First-principles data

According to HSE06+D3(BJ), a neutral Pt monovacancy (site 2 of 3) in Pt5PdSe12 (C2/m) (36-atom supercell, elemental reference states) (remark: doubtful: it includes the strain energy of another functional's geometry) has a formation energy E_f of 3.53 eV. According to r2SCAN meta-GGA, a neutral K vacancy in K2ZnPo2 (Ibam) (30-atom cell, from the pure elements) has a formation energy E_f of 2.93 eV. According to rev-vdW-DF2, a neutral Ca monovacancy (8-fold site) in Ca5Ga2Al (Fmmm) (32-atom supercell, elemental reference states) (remark: doubtful: it includes the strain energy of another functional's geometry) has a formation energy E_f of 2.14 eV. According to optB88-vdW, a neutral Cl interstitial in W6PCl17 (Imm2) (24-atom cell, from the pure elements) (remark: doubtful: it includes the strain energy of another functional's geometry) has a formation energy E_f of 1.45 eV. At the MACE-MPA-0 (machine-learned potential) level, a neutral S monovacancy (next to 3 Zr) in a sheet of Zr3TiS8 (36-atom supercell, elemental reference states) shows a formation energy E_f of 2.10 eV. According to HSE06 hybrid DFT, a neutral H interstitial defect in NbRuPt2 (P4/mmm) (32-atom supercell, elemental reference states) (remark: doubtful: it includes the strain energy of another functional's geometry) has a formation energy E_f of 0.54 eV. At the r2SCAN+SOC level, a neutral Mg monovacancy in MgMo4Ir5 (P4/mmm) (40-atom supercell, elemental reference states) (remark: doubtful: it includes the strain energy of another functional's geometry) shows a formation energy E_f of 2.69 eV. According to mBEEF, a neutral Te monovacancy (site 6 of 6) in Cd7STe6 (R3m) (42-atom supercell, elemental reference states) (remark: doubtful: it includes the strain energy of another functional's geometry) has a formation energy E_f of 2.53 eV. At the r2SCAN meta-GGA level, a neutral H interstitial defect in Y2Pd2Al (P4/mbm) (30-atom supercell, elemental reference states) shows a formation energy E_f of -0.28 eV. According to rMS-RPBEl, a neutral Ga monovacancy (8-fold site) in CaRhGa3 (I4mm) (25-atom supercell, elemental reference states) (remark: doubtful: it includes the strain energy of another functional's geometry) has a formation energy E_f of 1.53 eV. According to MACE-MPA-0 (machine-learned potential), a neutral Cu monovacancy in CsCuSe4 (P2_12_12_1) (48-atom supercell, elemental reference states) has a formation energy E_f of 0.60 eV. At the SevenNet-0 (machine-learned potential) level, neutral Ir on the Rh site in Ir3Rh (P4/mmm) (supercell size: 32 atoms, chemical potential limit: Ir-rich) shows a formation energy E_f of -0.13 eV.